Within EV93, a neutral Cu vacancy in CuSnSb2 (I-42d) (32-atom cell) is found to have a density of states within about 0.4 eV of the Fermi level of 0.501 states/eV per atom. Al2Mg3SiO8 (Cm, #8) was studied in SCAN+rVV10, where its mean electron mass equals 0.37 m_e. Within r2SCAN, Ga3Ag8Ba3 (P-1, #2) is found to have a lattice constant a of 4.737 Å, a lattice constant b of 8.899 Å and a lattice constant c of 9.133 Å. Within r2SCAN, the Be2SeTe(110) surface (I-42d, #122) (9.5 Å thick film) is found to have an electron affinity of 3.6 eV. Within r2SCAN+D3(BJ), the MgK2GeS4(100) surface (C2, #5) (7.1 Å thick film) is found to have an ionization energy of 4.8 eV. Within r2SCAN+D3(BJ), PTe (C2/m, #12) (remark: doubtful: the cell's symmetry or starting geometry may have kept it from a lower structure) is found to have a lattice constant a of 6.711 Å, a lattice constant b of 3.829 Å, a lattice constant c of 22.02 Å, a density of 5.585 g/cm³, a mean distance to the nearest neighbour of 2.667 Å and a mean distance from P to its 3 nearest neighbours of 2.632 Å. Within r2SCAN, Pt substituting for Ag (next to 8 Ag and 4 Sn) in Ag7In2Ga2Sn (Cmmm) (1 in 14) is found to have a density of states within about 0.4 eV of the Fermi level of 0.293 states/eV per atom. Within MS-B86bl, Hf3Zr2Se7Te3 (P3m1) is found to have a density of states within about 0.4 eV of the Fermi level of 0.218 states/eV per atom. Zn3STe2 (Cc, #9) was studied in PET-MAD-S 1.6 (machine-learned potential), where its elastic Debye temperature equals 255.1 K. Within SevenNet-l3i5 (machine-learned potential), the Vac_H^0 defect in SrHOI (C2/m, #12) (32-atom cell, chemical potentials of the pure elements) is found to have a defect formation energy of 1.8 eV. Within PBEsol, the (10-10) surface of Nb2FeGa3 (P63/mmc) (8.7 Å film) is found to have a calculated band gap of 0.0 eV. Within PET-OMat-S (machine-learned potential), Ag substituting for Ca in Ca3N2 (R-3c) (1 in 18) is found to have a substitution energy of 2.5 eV. the TiW2SiC4(11-20) surface (P3m1, #156) (6.4 Å thick film) was studied in r2SCAN+SOC (remark: doubtful: it includes the strain energy of another functional's geometry), where its surface energy equals 1.5 J/m2. Within PBEsol, the B_i^0 defect in Mn3V2Ta (P4/mmm, #123) (24-atom cell, chemical potentials of the pure elements) is found to have a defect formation energy of 1.7 eV. The Ba_Rb defect (10-fold site) in CoRb5TeO2 (P4/mmm, #123) (substituted fraction x = 1/20) was studied in PBEsol (remark: doubtful: the moment doesn't fit the electron count, so bands are partly filled on this k-mesh), where its net spin moment of the cell equals 7.25 μB and its largest spin moment on one atom equals 1.662 μB. Within r2SCAN, the V2GeO6(100) surface (C2/m, #12) (20.6 Å thick film) is found to have a surface energy of 0.5 J/m2. Within TM, SnCu2GeO6 (Pmm2, #25) (remark: doubtful: it includes the strain energy of another functional's geometry) is found to have an energy of mixing from CuGeO3 and CuSnO3 in the Pmma structure of 64.20 meV/atom. Within PBEsol, Cd4Zn4S3Se5 (P3m1) is found to have an elastic constant C13 of 41.36 GPa, an elastic constant C33 of 113.1 GPa, an elastic constant C44 of 16.55 GPa and a Poisson's ratio (Hill average) of 0.348. Al3Ni2IrY3 (P-62m, #189) was studied in SevenNet-0 (machine-learned potential), where its shear modulus (Hill average) equals 20.75 GPa, its Young's modulus (Hill average) equals 58.01 GPa, its elastic constant C11 equals 120.4 GPa, its elastic constant C12 equals 74.47 GPa, its elastic constant C13 equals 86.13 GPa and its elastic constant C33 equals 115.1 GPa. AlRu4Ta3 (P4/mmm, #123) was studied in MS-PBEl, where its density of states within about 0.2 eV of the Fermi level equals 0.599 states/eV per atom. Within HSE06, CrMo2WN4 (P3m1, #156) is found to have an energy of formation of -0.2 eV/atom. The Vac_Te^0 defect (site 3 of 4) in Cd3MgSe2Te2 (P3m1, #156) (48-atom cell, chemical potentials of the pure elements) was studied in MACE-MPA-0 (machine-learned potential), where its defect formation energy equals 3.7 eV. The Zn_Te^0 defect in Zn2BeSe2Te (P3m1, #156) (24-atom cell, chemical potentials of the pure elements) was studied in TM (remark: doubtful: it includes the strain energy of another functional's geometry), where its defect formation energy equals 4.5 eV. Within r2SCAN, the P_Cu defect in 2H-copper aluminum oxide (P6_3/mmc, #194) (substituted fraction x = 1/8) is found to have a lattice constant a of 2.830 Å, a lattice constant c of 11.41 Å, a mean distance from the doped site to its 2 nearest neighbours of 1.932 Å and a change in volume per atom of -0.083 %.